First-principles data

Crystal; Symmetry; System; Theory; Remark; Result
F in an interstice of the coincidence-type interphase boundary between (110)-oriented tetragonal MoSi2 and (0001)-oriented, Ta-terminated WC-type TaN; -; 0.71 nm² of interface per solute atom, surface cell ratio 4:9, relative rotation 0.1°, residual TaN strain 2.8% / 2.5%; DFT-r2SCAN; "not checked against measurements; an idealized interface, with no sites tried inside the TaN; the host has moments that may be an artifact; the conductor would break within itself first"; surface segregation energy of an interstitial solute from bulk MoSi2 onto the TaN fracture surface (< 0 when bound) -7.75 eV
Mg–Pt pair (neutral atoms, isolated); -; lowest state found, V(r)/(Z_1Z_2e²/4πε_0r); scalar-relativistic r²SCAN; "not checked against measurements; lacks spin-orbit coupling, which matters here"; "screening function at r = 0.9 Å 0.0115; screening function at r = 1 Å 0.00810; screening function at r = 1.1 Å 0.00566; screening function at r = 1.2 Å 0.00388; screening function at r = 1.3 Å 0.00263; screening function at r = 1.4 Å 0.00174"
alpha-quartz silicon dioxide; P3221; Pt in an interstitial position, N↑ − N↓ equivalent to 1 μB at q = -1 and 0 μB at q = -2, higher-lying local minimum at q = -2; HISS; "one charge is never the lowest (negative U); such values missed their lab check"; "reorganization energy in charge state -1, from the optimized geometry of charge state -2 1.44 eV; dimensionless Huang–Rhys coupling constant S for the defect relaxing in charge state -1 from its charge -2 geometry 66; effective vibrational quantum ħΩ at charge -1 along the generalized coordinate Q between charge states -1 and -2 18 meV; reorganization energy in charge state -2, from the optimized geometry of charge state -1 1.97 eV; dimensionless Huang–Rhys coupling constant S for the defect relaxing in charge state -2 from its charge -1 geometry 71; effective vibrational quantum ħΩ at charge -2 along the generalized coordinate Q between charge states -1 and -2 24 meV"
underdense amorphous InGaZnO4 of density 5.53 g/cm³; -; O atom (bonded to 1 Ga and 2 Zn at 1.83 to 1.98 Å), pristine structure from quench run 3; r²SCAN with semicore states; "such values missed their lab check; a learned potential made the glass"; ¹⁷O QCC (C_Q) -4.52 MHz
Ru(0001) (clean); -; "band of the antisymmetric C-H stretch of CH3 bonded to N (the higher in wavenumber of 2 such; 7 modes per cell) at the reacting site after the step Hf(NMe2)4 → Hf(NMe2)3* + NMe2*, 1.0 nm² surface cell"; DFT-PBEsol; "such values missed their lab check in r2SCAN+rVV10; the product may have lower forms"; intensity-weighted ⟨ν̃_harm⟩ 2933 cm^-1
polar orthorhombic (Pca21) Hf0.5Zr0.5O2 with La on 12.5% of the cation sites and Nb on 12.5% of the cation sites; -; stress-free, one quasi-random Hf12Zr12La4Nb4O64 cell, uniform polarization reversal with the polar and spacer layers swapping roles; DFT-PBEsol; "the same calculation in r2SCAN+rVV10 missed its lab check; real films switch at far lower fields"; "ideal coercive field from the steepest point of the switching energy profile, forward 4.3 MV/cm; intrinsic coercive field from max. dE/dP along the path, backward switching 7.4 MV/cm"
HF adsorbed on hydroxylated β-Ga2O3(010) with 5.8 terminal OH and 5.8 bridging OH per nm²; -; non-dissociative adsorption, θ = 0.73 nm⁻²; ωB97M-V//r²SCAN+rVV10; "not checked against measurements; at best metastable, as a reacted form is lower in r2SCAN+rVV10"; adsorption energy, negative when adsorption is favourable -0.74 eV
non-crystalline In-Zn oxide of metal composition In:Zn = 2:1; -; O atom (bonded to 2 In and 2 Zn at 2.05 to 2.26 Å), pristine structure from quench run 2; LAK on r²SCAN geometries; "such values missed their lab check; a learned potential made the glass"; ¹⁷O QCC (C_Q) -2.75 MHz
dissociation of adsorbed Al(CH3CH(CH2)CH3)3F into adsorbed Al(CH3CH(CH2)CH3)3 and F on Al-terminated Al3Ta(110); -; -; RPBE//rev-vdW-DF2; -; reaction barrier measured from the adsorbed reactant 0.90 eV
bare Cu(111) slab; -; "reaction Hf(NO3)4 → HfN4O12* (with its ring open) at a full inhibitor layer of acetic acid (bound by AcOH → C2H3O2* + ½ H2; 6.7 per nm²), surface cell area 1.48 nm²"; r²SCAN+rVV10; "not checked against measurements; an unconfirmed saddle; the inhibitors move aside, over an unknown barrier"; "transition-state energy referenced to the reactants at infinite separation 0.04 eV; barrier height measured from the adsorbed state 0.67 eV"
AlN(10-10), with one F on each top Al and one H on each top N; -; "surface F atom (bonded to Al; level with the surface's top heavy atom; one of 6 alike)"; PBEsol ΔSCF on r²SCAN+rVV10 geometries; its lab check passed, but had no case like this; F 1s binding energy (referenced to the vacuum level, calibrated to one measured line) 691.18 eV
polar orthorhombic (Pca21) HfO2; -; (001) film at -2% biaxial strain; r²SCAN+rVV10; not checked against measurements; theoretical band-gap energy 4.96 eV
β-Si3N4 (0001) slab with 6.0 surface NH2 and 6.0 surface NH per square nanometer; -; etch step (*N)2(*NH)Si(NH2) + HF(g) → (*N)(*NH)SiF(NH2) + *NH (HF breaking the Si-N back bond (to *N), with a neighbouring group of the surface as the proton's relay), 1.50 nm² supercell; HSE06-D3(BJ)//r²SCAN+rVV10; r2SCAN+rVV10 missed its lab check on barriers; "barrier height measured from the adsorbed state 2.09 eV; energy of the TS referenced to the separated reactants 1.38 eV"
180° wall with an (010) wall plane in the polar o-phase (Pca2_1) of Hf0.5Zr0.5O2; -; with the tetragonal pattern kept and the polar layers in register, cations ordered in planes that alternate along c, at -1% biaxial strain across the polar axis; r²SCAN+rVV10; -; "mean bond length d_av of Hf away from the domain wall 2.135 angstrom; mean bond length d_av of Zr away from the domain wall 2.150 angstrom; mean Hf bond length at the domain wall 2.147 angstrom; mean Zr bond length at the domain wall 2.172 angstrom; ⟨d(Hf)⟩, saddle point of wall motion 2.175 angstrom; ⟨d(Zr)⟩, saddle point of wall motion 2.189 angstrom"
Si2N2O/Si(001) interface; -; Si dangling bond (backed by three Si, a centre of the Pb family) near the interface, 0.8 Å into the Si from interface 1, total charge 0, reaction: Si-H + HF → Si-F + H2; r²SCAN+rVV10; "one path at one site in one model; an end point may not be fully relaxed; not checked against measurements"; "reactant-state energy measured from the neutral passivated site and a gas-phase HF molecule at infinite separation 0.40 eV; E_TS − [E(neutral passivated site) + E(HF, gas)] 0.74 eV; final-state energy relative to the isolated neutral passivated site and gas-phase HF -0.50 eV; asymptotic reaction energy (separated reactants to separated products) -1.00 eV"
amorphous Ga-Zn oxide (Ga:Zn = 1:1); -; "O atom (neighbours Ga at 1.82 Å (which has 4 O), Ga at 1.83 Å (4 O), Ga at 2.19 Å (5 O); 2.4 Å from the defect) at interstitial H (charge -1; as H on metal; nearest metals Ga at 1.6 Å, Ga at 2.2 Å, Ga at 3.0 Å, Zn at 3.1 Å and Zn at 3.3 Å)"; DFT-r2SCAN; "such values missed their lab check; a learned potential made the glass; usually not the lowest form at this charge"; "¹⁷O QCC (C_Q) 4.80 MHz; quadrupolar asymmetry parameter η_Q 0.84"